Computed values

We ran r²SCAN on PrFeSi (space group P4/nmm) and found that its density is 6.20 g/cm³, its energy above competing phases is 70 meV/atom and its states at Fermi level is 0.68 per eV per atom.